[PBE+D3(BJ)] rhombohedral ordered Zn0.5Cd0.5CO3 (R-3): mixing energy relative to CdCO3 and ZnCO3 in the R-3c structure = 0.054 meV/atom